Simulation summary

GeSb2Se2Te2, sheet by HSEsol (remark: doubtful) -> VBM depth below vacuum 4.64 eV
PbSnSSe (Pmm2), +4.5% shear strain between [010] and [100] by GGA-PBEsol (remark: without LO-TO splitting) -> ω_max(Γ) 139 1/cm
Au2S (Pn-3m) by PET-MAD-S 1.6 (machine-learned potential) -> formation energy from the elements -0.11 eV per atom
Gd3GaP3 (Pnma) by PBE+U -> formation energy from the elements -1.08 eV per atom